Computed values

Al3Ti (space group P4/mmm) by PBEsol -> density of states within about 0.2 eV of the Fermi level 0.753 states/eV per atom, mean Fermi velocity 3.839 10⁵ m/s
ZrFe2Si2 (space group I4/mmm) by PBEsol -> bulk modulus 198 GPa